Simulation summary

Compound, Symmetry, System, Theory, RPA-corrected oxygen vacancy formation energy [eV]
BiScO3, C2/c, neutral O vacancy, r²SCAN with the RPA's correction, 4.78